DFT results

Q: What does optB88-vdW on rev-vdW-DF2 geometries give for an ordered monolayer of the phosphonic acid C8H19O3P (R-PO(OH)2 → RPO3H* + H*, R = octyl, H* on a surface anion) on bare monoclinic HfO2(-111) (remark: this kind of calculation missed its lab check; at one density or more, a proton has passed between the heads, so the equation gives their average form; at one density or more, protons moved, so the layer isn't quite the equation's product)?
A: The energetically most favourable coverage on a per-molecule basis, of 2.29 and 4.58 is 2.29 molecules/nm².

Q: What does rev-vdW-DF2 give for an ordered monolayer of the carboxylic acid C3H6O2 (R-COOH → RCOO* + ½ H2, R = ethyl) on clean copper (100) surface (remark: this kind of calculation missed its lab check)?
A: The optimal packing density among 3.94, 4.51 and 5.26 (lowest energy per molecule) is 5.26 molecules/nm².